Simulation summary

[PBEsol] GdNbO4 (C2/c): maximum spin magnetic moment on a single atom = 6.874 μB
[r²SCAN] K2MnCl4Br2 (I4/mmm), (101) surface, 22.6 Å film: maximum spin magnetic moment on a single atom = 3.070 μB
[HSE06] CeNiBi (F-43m): maximum spin magnetic moment on a single atom = 0.991 μB
[r²SCAN] Sr5S4Se (C2/m), arsenic atom occupying a sulfur lattice site (AsS) (site 2 of 2), 1 in 12 (remark: doubtful: two programs disagree under PBEsol): maximum spin magnetic moment on a single atom = 0.612 μB
[PBEsol+SOC] (110) TiRuFeGe surface (F-43m), 4.2 Å film: maximum spin magnetic moment on a single atom = 1.626 μB, magnitude of the largest atomic orbital magnetic moment = 0.098 μB
[HSE06] Sr2Co3O5 (Immm): maximum spin magnetic moment on a single atom = 2.626 μB
[r2SCAN+D3(BJ)-ATM] Mg4Zn12S4Te11I (Cm) (remark: doubtful): maximum spin magnetic moment on a single atom = 0.000 μB
[AM05] CuAu-I-type PtMn: maximum spin magnetic moment on a single atom = 3.409 μB; vs observed: ordered moment 4.3 μB (for Mn, neutron diffraction)